We ran r2SCAN on ordered Ta3W0.5Mo0.5 (I4/mmm) (biaxially strained by +1% in the (110) plane) and found that its density of states within about 0.2 eV of the Fermi level is 1.062 states/eV per atom, its energy relative to the unstrained cell is 3.112 meV/atom and its mean in-plane stress, positive in tension is 2.391 GPa.
We ran r2SCAN on Be2Hf (P6/mmm) (+0.75% uniaxial strain along [11-20]) and found that its density of states within about 0.2 eV of the Fermi level is 0.490 states/eV per atom, its mean Fermi velocity is 5.533 10⁵ m/s, its energy relative to the unstrained cell is 0.499 meV/atom and its uniaxial stress, positive in tension is 1.800 GPa.
When rocksalt zinc sulphide (biaxially strained by -1.6% in the (001) plane) is calculated with PBEsol, the density of states within about 0.2 eV of the Fermi level is 0.209 states/eV per atom, the mean Fermi velocity is 3.791 10⁵ m/s, the energy relative to the unstrained cell is 4.751 meV/atom and the mean in-plane stress, positive in tension is -2.903 GPa.
When HfNbS3Te (P3m1) (-0.75% uniaxial strain along [1-100]) is calculated with r2SCAN+rVV10 (remark: doubtful), the density of states within about 0.2 eV of the Fermi level is 0.503 states/eV per atom.